| crystal | symmetry | system | method | work function [eV] |
|---|---|---|---|---|
| (100)-oriented Ni3V surface | Pmmn | 8.1 Å slab | HSE12 | 4.76 |
| (010)-oriented Ag5IrSc6 surface | Cmmm | 21.4 Å slab | MVS | 3.78 |